Calculated properties

Q: What does GGA-PBEsol give for orthorhombic La-Pt-Mg compound La2Pt2Mg (space group #71)?
A: The density is 9.962 g cm⁻³, the avg. NN distance r_NN is 2.856 angstrom, the cell length a is 4.602 angstrom, the unit-cell parameter b is 5.862 angstrom, the c is 8.556 angstrom and the average Mg-site bond length (4 nearest neighbors) is 2.758 angstrom.

Task: estimate the HSE06+BSE result for orthorhombic SrIBr (space group #62).
Answer: n(589 nm) with excitonic effects 2.228

Task: estimate the r²SCAN result for Na6OSe2 (space group P-3m1).
Answer: formation enthalpy -1.25 eV per atom

Task: estimate the MACE-MPA-0 (machine-learned potential) result for tetragonal copper zirconium sulfide (Cu4ZrS4) (space group #121).
Answer: formation enthalpy -0.62 eV per atom

Task: estimate the MS-PBEl result for SrCO3 (space group R3m).
Answer: directionally averaged hole effective mass (harmonic mean) 2.029 m₀

Task: estimate the r²SCAN result for NiSi2 (space group Fm-3m) (+1% uniaxial strain along [110]).
Answer: lowest zone-center optical phonon frequency (negative if imaginary) 312.7 cm⁻¹, electron-phonon coupling constant λ 0.277 and electronic mean free path at T = 300 K 13.89 nm

Q: What does r2SCAN+D3(BJ) give for AsF3 (space group Cmcm)?
A: The cell volume per atom is 13.6 Å³ per atom.

Task: estimate the GGA-PBEsol result for Pb4Zn2Se3Te3 (space group Cm) (on the lattice of Pb4Cd2Se3Te3) (remark: without LO-TO splitting).
Answer: highest Γ-point phonon frequency 211 cm⁻¹

Q: What does LDA give for triclinic Ta-W-Mo compound TaW4Mo (space group #2)?
A: The DOS near E_F (about ±0.4 eV) is 0.423 states/eV per atom.

Q: What does GGA-PBEsol give for hexagonal WC (+2.4% [0001] uniaxial strain, lateral dimensions fixed)?
A: The calculated energy gap is 0.00 eV.
As measured, unstrained WC (P-6m2) has a band gap of 0 eV (a metal, no gap).

Task: estimate the GGA-PBEsol result for cubic Ru-Pt-Cu-Al compound RuPtCuAl (space group #216).
Answer: elastic tensor component C44 135.5 GPa, Drude ħω_p (rms average over x, y and z) 5.156 eV, directionally averaged resistivity–mean free path product 7.211 10⁻¹⁶ Ω m², polycrystalline Poisson's ratio ν (Hill average) 0.317, longitudinal acoustic velocity (polycrystalline average) 5.360 km/s and speed of sound (shear waves, polycrystal) 2.776 km/s

Task: estimate the GGA-PBEsol result for tetragonal Mg-Pd compound Mg5Pd (space group #123).
Answer: formation enthalpy -0.24 eV per atom

Q: What does evGW0@r2SCAN give for orthorhombic SrTiSi2O7 (space group #63) ([001] axis strained uniaxially by -0.75%)?
A: The calculated energy gap is 7.60 eV.

Q: What does r2SCAN+rVV10 give for rhombohedral molybdenum bromide (MoBr3) (space group #167) (remark: not the ground state)?
A: The calculated energy gap is 1.08 eV.

Task: estimate the HSE result for orthorhombic Ta-Pb compound Ta3Pb (space group #63) (remark: without LO-TO splitting).
Answer: highest Γ-point phonon frequency 189 cm⁻¹

Task: estimate the r2SCAN+D3(BJ)-ATM result for rhombohedral zinc aluminum gallium oxide (Zn2AlGa3O8) (space group #166).
Answer: formation enthalpy -2.25 eV per atom